Relaxed structures from a DFT study of CH2CHCH(CH2)O adsorbed on Ir(100)

They can include metastable forms and reference structures, such as a clean host or a free molecule. Learned potentials proposed many of the starting structures, and made any amorphous part.

A slab (C4H6Ir80O), relaxed in rev-vdW-DF2 with the first 48 atoms held:
91
Lattice="10.9144 0 0 0 10.9144 0 0 0 25" pbc="T T F"
Ir 0 0 6
Ir 2.729 0 6
Ir 5.457 0 6
Ir 8.186 0 6
Ir 0 2.729 6
Ir 2.729 2.729 6
Ir 5.457 2.729 6
Ir 8.186 2.729 6
Ir 0 5.457 6
Ir 2.729 5.457 6
Ir 5.457 5.457 6
Ir 8.186 5.457 6
Ir 0 8.186 6
Ir 2.729 8.186 6
Ir 5.457 8.186 6
Ir 8.186 8.186 6
Ir 1.364 1.364 7.929
Ir 4.093 1.364 7.929
Ir 6.822 1.364 7.929
Ir 9.55 1.364 7.929
Ir 1.364 4.093 7.929
Ir 4.093 4.093 7.929
Ir 6.822 4.093 7.929
Ir 9.55 4.093 7.929
Ir 1.364 6.822 7.929
Ir 4.093 6.822 7.929
Ir 6.822 6.822 7.929
Ir 9.55 6.822 7.929
Ir 1.364 9.55 7.929
Ir 4.093 9.55 7.929
Ir 6.822 9.55 7.929
Ir 9.55 9.55 7.929
Ir 0 0 9.859
Ir 2.729 0 9.859
Ir 5.457 0 9.859
Ir 8.186 0 9.859
Ir 0 2.729 9.859
Ir 2.729 2.729 9.859
Ir 5.457 2.729 9.859
Ir 8.186 2.729 9.859
Ir 0 5.457 9.859
Ir 2.729 5.457 9.859
Ir 5.457 5.457 9.859
Ir 8.186 5.457 9.859
Ir 0 8.186 9.859
Ir 2.729 8.186 9.859
Ir 5.457 8.186 9.859
Ir 8.186 8.186 9.859
Ir 1.366 1.365 11.818
Ir 4.094 1.361 11.807
Ir 6.823 1.367 11.819
Ir 1.345 4.093 11.843
Ir 4.092 4.094 11.805
Ir 6.84 4.099 11.834
Ir 9.557 4.084 11.844
Ir 1.353 6.806 11.829
Ir 4.091 6.828 11.804
Ir 6.83 6.814 11.825
Ir 9.55 6.823 11.819
Ir 1.37 9.549 11.806
Ir 4.095 9.545 11.808
Ir 6.814 9.548 11.805
Ir 9.55 9.56 11.809
Ir 9.556 1.381 11.857
Ir 2.757 2.724 13.626
Ir 5.443 2.725 13.628
Ir 2.747 5.459 13.637
Ir 5.435 5.46 13.632
Ir 0.002 8.195 13.626
Ir 2.731 8.187 13.637
Ir 5.453 8.188 13.635
Ir 8.181 8.207 13.629
Ir 0.008 10.875 13.631
Ir 2.739 10.909 13.631
Ir 5.456 10.912 13.633
Ir 8.176 10.903 13.634
Ir 8.157 2.732 13.701
Ir 0.046 5.484 13.705
Ir 8.118 5.478 13.697
Ir 0.039 2.693 13.789
O 9.499 5.321 15.261
C 8.278 3.233 15.751
C 10.812 3.391 15.831
C 0.06 1.973 15.872
H 10.123 1.33 16.104
H 7.362 3.758 16.054
H 0.767 3.999 16.103
C 9.494 4.088 16.056
H 1.032 1.571 16.161
H 8.321 2.286 16.312
H 9.448 4.448 17.106

A slab (C4H6Ir80O), relaxed in rev-vdW-DF2 with the first 48 atoms held:
91
Lattice="10.9144 0 0 0 10.9144 0 0 0 25" pbc="T T F"
Ir 0 0 6
Ir 2.729 0 6
Ir 5.457 0 6
Ir 8.186 0 6
Ir 0 2.729 6
Ir 2.729 2.729 6
Ir 5.457 2.729 6
Ir 8.186 2.729 6
Ir 0 5.457 6
Ir 2.729 5.457 6
Ir 5.457 5.457 6
Ir 8.186 5.457 6
Ir 0 8.186 6
Ir 2.729 8.186 6
Ir 5.457 8.186 6
Ir 8.186 8.186 6
Ir 1.364 1.364 7.929
Ir 4.093 1.364 7.929
Ir 6.822 1.364 7.929
Ir 9.55 1.364 7.929
Ir 1.364 4.093 7.929
Ir 4.093 4.093 7.929
Ir 6.822 4.093 7.929
Ir 9.55 4.093 7.929
Ir 1.364 6.822 7.929
Ir 4.093 6.822 7.929
Ir 6.822 6.822 7.929
Ir 9.55 6.822 7.929
Ir 1.364 9.55 7.929
Ir 4.093 9.55 7.929
Ir 6.822 9.55 7.929
Ir 9.55 9.55 7.929
Ir 0 0 9.859
Ir 2.729 0 9.859
Ir 5.457 0 9.859
Ir 8.186 0 9.859
Ir 0 2.729 9.859
Ir 2.729 2.729 9.859
Ir 5.457 2.729 9.859
Ir 8.186 2.729 9.859
Ir 0 5.457 9.859
Ir 2.729 5.457 9.859
Ir 5.457 5.457 9.859
Ir 8.186 5.457 9.859
Ir 0 8.186 9.859
Ir 2.729 8.186 9.859
Ir 5.457 8.186 9.859
Ir 8.186 8.186 9.859
Ir 1.358 1.365 11.808
Ir 4.091 1.371 11.802
Ir 6.83 1.362 11.802
Ir 9.555 1.362 11.806
Ir 1.368 4.092 11.82
Ir 6.82 4.099 11.826
Ir 9.553 4.088 11.807
Ir 1.37 6.824 11.823
Ir 9.543 6.826 11.807
Ir 4.095 9.547 11.823
Ir 6.814 9.537 11.827
Ir 1.367 9.55 11.815
Ir 9.547 9.555 11.808
Ir 4.104 4.12 11.859
Ir 4.09 6.822 11.853
Ir 6.79 6.813 11.867
Ir 2.726 0.017 13.633
Ir 5.458 0.027 13.621
Ir 8.191 0.006 13.634
Ir 10.913 0.002 13.638
Ir 2.726 2.713 13.631
Ir 5.464 2.696 13.629
Ir 8.194 2.722 13.635
Ir 10.912 2.725 13.634
Ir 8.219 5.449 13.634
Ir 10.903 5.456 13.629
Ir 8.209 8.191 13.633
Ir 10.904 8.191 13.632
Ir 5.487 5.415 13.729
Ir 2.693 5.462 13.691
Ir 2.688 8.216 13.65
Ir 5.481 8.235 13.771
O 5.328 5.561 15.67
C 4.391 7.805 15.734
C 2.907 5.708 15.766
C 5.676 8.424 15.888
H 3.509 8.429 15.966
C 4.242 6.34 16.135
H 2.848 4.695 16.196
H 2.074 6.308 16.166
H 6.491 7.789 16.248
H 5.737 9.472 16.192
H 4.33 6.326 17.248

A slab (C4H6Ir80O), relaxed in rev-vdW-DF2 with the first 48 atoms held:
91
Lattice="10.9144 0 0 0 10.9144 0 0 0 25" pbc="T T F"
Ir 0 0 6
Ir 2.729 0 6
Ir 5.457 0 6
Ir 8.186 0 6
Ir 0 2.729 6
Ir 2.729 2.729 6
Ir 5.457 2.729 6
Ir 8.186 2.729 6
Ir 0 5.457 6
Ir 2.729 5.457 6
Ir 5.457 5.457 6
Ir 8.186 5.457 6
Ir 0 8.186 6
Ir 2.729 8.186 6
Ir 5.457 8.186 6
Ir 8.186 8.186 6
Ir 1.364 1.364 7.929
Ir 4.093 1.364 7.929
Ir 6.822 1.364 7.929
Ir 9.55 1.364 7.929
Ir 1.364 4.093 7.929
Ir 4.093 4.093 7.929
Ir 6.822 4.093 7.929
Ir 9.55 4.093 7.929
Ir 1.364 6.822 7.929
Ir 4.093 6.822 7.929
Ir 6.822 6.822 7.929
Ir 9.55 6.822 7.929
Ir 1.364 9.55 7.929
Ir 4.093 9.55 7.929
Ir 6.822 9.55 7.929
Ir 9.55 9.55 7.929
Ir 0 0 9.859
Ir 2.729 0 9.859
Ir 5.457 0 9.859
Ir 8.186 0 9.859
Ir 0 2.729 9.859
Ir 2.729 2.729 9.859
Ir 5.457 2.729 9.859
Ir 8.186 2.729 9.859
Ir 0 5.457 9.859
Ir 2.729 5.457 9.859
Ir 5.457 5.457 9.859
Ir 8.186 5.457 9.859
Ir 0 8.186 9.859
Ir 2.729 8.186 9.859
Ir 5.457 8.186 9.859
Ir 8.186 8.186 9.859
Ir 1.362 1.367 11.814
Ir 4.1 1.372 11.803
Ir 6.827 1.366 11.819
Ir 9.553 1.351 11.847
Ir 1.369 4.095 11.806
Ir 4.096 4.098 11.808
Ir 6.819 4.094 11.805
Ir 9.553 4.09 11.81
Ir 1.349 6.835 11.838
Ir 4.089 6.819 11.807
Ir 6.837 6.829 11.82
Ir 9.553 6.824 11.839
Ir 1.362 9.545 11.842
Ir 9.561 9.541 11.844
Ir 4.099 9.555 11.802
Ir 6.84 9.55 11.83
Ir 2.758 0.034 13.619
Ir 5.447 0.01 13.63
Ir 0.007 2.741 13.639
Ir 2.733 2.735 13.631
Ir 5.457 2.733 13.632
Ir 8.186 2.744 13.634
Ir 0.002 5.434 13.64
Ir 2.735 5.442 13.636
Ir 8.18 5.436 13.632
Ir 5.457 5.455 13.636
Ir 2.792 8.169 13.634
Ir 5.45 8.185 13.626
Ir 0.025 0 13.7
Ir 8.18 0.008 13.691
Ir 8.086 8.179 13.697
Ir 0.122 8.16 13.817
O 9.41 8.327 15.241
C 0.942 8.923 15.662
H 2.005 9.216 15.724
C 0.01 10.099 15.696
C 8.404 10.541 15.751
C 9.535 9.573 16.019
H 7.45 10.155 16.138
H 8.624 0.587 16.244
H 0.323 0.028 16.336
H 0.729 8.111 16.374
H 9.499 9.235 17.077

A slab (C4H6Ir80O), relaxed in rev-vdW-DF2 with the first 48 atoms held:
91
Lattice="10.9144 0 0 0 10.9144 0 0 0 25" pbc="T T F"
Ir 0 0 6
Ir 2.729 0 6
Ir 5.457 0 6
Ir 8.186 0 6
Ir 0 2.729 6
Ir 2.729 2.729 6
Ir 5.457 2.729 6
Ir 8.186 2.729 6
Ir 0 5.457 6
Ir 2.729 5.457 6
Ir 5.457 5.457 6
Ir 8.186 5.457 6
Ir 0 8.186 6
Ir 2.729 8.186 6
Ir 5.457 8.186 6
Ir 8.186 8.186 6
Ir 1.364 1.364 7.929
Ir 4.093 1.364 7.929
Ir 6.822 1.364 7.929
Ir 9.55 1.364 7.929
Ir 1.364 4.093 7.929
Ir 4.093 4.093 7.929
Ir 6.822 4.093 7.929
Ir 9.55 4.093 7.929
Ir 1.364 6.822 7.929
Ir 4.093 6.822 7.929
Ir 6.822 6.822 7.929
Ir 9.55 6.822 7.929
Ir 1.364 9.55 7.929
Ir 4.093 9.55 7.929
Ir 6.822 9.55 7.929
Ir 9.55 9.55 7.929
Ir 0 0 9.859
Ir 2.729 0 9.859
Ir 5.457 0 9.859
Ir 8.186 0 9.859
Ir 0 2.729 9.859
Ir 2.729 2.729 9.859
Ir 5.457 2.729 9.859
Ir 8.186 2.729 9.859
Ir 0 5.457 9.859
Ir 2.729 5.457 9.859
Ir 5.457 5.457 9.859
Ir 8.186 5.457 9.859
Ir 0 8.186 9.859
Ir 2.729 8.186 9.859
Ir 5.457 8.186 9.859
Ir 8.186 8.186 9.859
Ir 1.368 1.366 11.843
Ir 6.814 1.361 11.802
Ir 9.547 1.355 11.817
Ir 4.078 4.081 11.842
Ir 6.812 4.103 11.801
Ir 9.552 4.099 11.815
Ir 1.361 6.819 11.81
Ir 4.099 6.814 11.808
Ir 6.823 6.824 11.807
Ir 9.546 6.83 11.811
Ir 4.099 9.543 11.812
Ir 6.831 9.543 11.809
Ir 1.355 9.558 11.837
Ir 9.558 9.556 11.836
Ir 4.075 1.372 11.85
Ir 1.38 4.078 11.855
Ir 5.482 2.733 13.637
Ir 8.147 2.736 13.615
Ir 2.731 5.479 13.644
Ir 5.461 5.462 13.638
Ir 8.18 5.464 13.634
Ir 10.908 5.481 13.636
Ir 2.734 8.162 13.623
Ir 5.464 8.181 13.634
Ir 8.186 8.186 13.64
Ir 10.912 8.177 13.648
Ir 5.481 10.907 13.624
Ir 8.177 10.912 13.64
Ir 0.025 0.051 13.725
Ir 2.728 2.723 13.748
Ir 10.834 2.748 13.663
Ir 2.759 10.854 13.665
C 0.381 1.04 15.702
C 10.576 2.333 15.726
O 2.443 2.408 15.658
C 2.713 0.005 15.757
H 9.518 2.27 16.007
H 3.737 0.121 16.141
C 1.855 1.201 16.121
H 0.183 3.156 16.235
H 2.279 9.99 16.158
H 10.81 0.229 16.275
H 1.842 1.319 17.231

A slab (C4H6Ir80O), relaxed in rev-vdW-DF2 with the first 48 atoms held:
91
Lattice="10.9144 0 0 0 10.9144 0 0 0 25" pbc="T T F"
Ir 0 0 6
Ir 2.729 0 6
Ir 5.457 0 6
Ir 8.186 0 6
Ir 0 2.729 6
Ir 2.729 2.729 6
Ir 5.457 2.729 6
Ir 8.186 2.729 6
Ir 0 5.457 6
Ir 2.729 5.457 6
Ir 5.457 5.457 6
Ir 8.186 5.457 6
Ir 0 8.186 6
Ir 2.729 8.186 6
Ir 5.457 8.186 6
Ir 8.186 8.186 6
Ir 1.364 1.364 7.929
Ir 4.093 1.364 7.929
Ir 6.822 1.364 7.929
Ir 9.55 1.364 7.929
Ir 1.364 4.093 7.929
Ir 4.093 4.093 7.929
Ir 6.822 4.093 7.929
Ir 9.55 4.093 7.929
Ir 1.364 6.822 7.929
Ir 4.093 6.822 7.929
Ir 6.822 6.822 7.929
Ir 9.55 6.822 7.929
Ir 1.364 9.55 7.929
Ir 4.093 9.55 7.929
Ir 6.822 9.55 7.929
Ir 9.55 9.55 7.929
Ir 0 0 9.859
Ir 2.729 0 9.859
Ir 5.457 0 9.859
Ir 8.186 0 9.859
Ir 0 2.729 9.859
Ir 2.729 2.729 9.859
Ir 5.457 2.729 9.859
Ir 8.186 2.729 9.859
Ir 0 5.457 9.859
Ir 2.729 5.457 9.859
Ir 5.457 5.457 9.859
Ir 8.186 5.457 9.859
Ir 0 8.186 9.859
Ir 2.729 8.186 9.859
Ir 5.457 8.186 9.859
Ir 8.186 8.186 9.859
Ir 1.372 1.389 11.844
Ir 4.077 1.372 11.827
Ir 6.818 1.352 11.797
Ir 9.557 1.368 11.814
Ir 1.373 4.099 11.831
Ir 6.806 4.097 11.81
Ir 9.548 4.099 11.819
Ir 1.37 6.806 11.838
Ir 4.104 6.83 11.809
Ir 6.819 6.822 11.819
Ir 9.556 6.815 11.83
Ir 6.829 9.546 11.807
Ir 9.549 9.542 11.814
Ir 1.355 9.551 11.807
Ir 4.096 9.557 11.8
Ir 4.074 4.084 11.858
Ir 5.482 2.705 13.627
Ir 8.152 2.72 13.623
Ir 8.177 5.455 13.636
Ir -0.001 8.183 13.645
Ir 2.733 8.221 13.621
Ir 5.46 8.205 13.63
Ir 8.186 8.184 13.641
Ir 2.731 10.891 13.634
Ir 5.459 10.909 13.633
Ir 8.182 10.909 13.634
Ir 10.91 10.895 13.634
Ir 2.737 2.696 13.732
Ir 10.843 2.677 13.691
Ir 0.009 5.428 13.708
Ir 2.73 5.533 13.728
Ir 5.492 5.462 13.659
H 10.756 3.105 15.537
C 0.261 4.208 15.465
O 2.396 2.975 15.651
C 3.901 5.365 15.708
C 2.459 5.386 15.799
H 4.382 4.404 15.912
H 4.427 6.264 16.038
C 1.682 4.108 16.082
H 10.448 4.677 16.151
H 1.99 6.29 16.206
H 1.577 3.984 17.183
